First-principles data

* ZrSiO₄ in I4₁/amd: r²SCAN electron effective mass 3.40 m_e
* Ba3(BH4)3(BO3) in Cmc21: r²SCAN electron effective mass 0.81 m_e
* Ra₂InO₃F in P4/nmm: r²SCAN electron effective mass 0.32 m_e
* Li₄BeBr₆ in Cc: r2SCAN+rVV10 electron effective mass 0.42 m_e
* Na₂MgPo₂ in Ibam: r2SCAN+rVV10 electron effective mass 0.15 m_e
* Fr₃CeF₆ in C2/m: r2SCAN+U electron effective mass 0.44 m_e
* RbKGeSeS₂ in C2/m: r2SCAN+rVV10 electron effective mass 1.00 m_e
* C₂₂H₂₄N₂O₆S in P1: r2SCAN+rVV10 electron effective mass 32.00 m_e
* NaNiInCl₆ in P3̄1c: r2SCAN+U electron effective mass 32.00 m_e
* Mg5Se4S in Immm: r²SCAN electron effective mass 0.32 m_e
* CaZn₂MnF₈ in I4̄: r2SCAN+U electron effective mass 0.51 m_e
* RbAg₂TaS₄ in Ama2: r2SCAN+rVV10 electron effective mass 1.70 m_e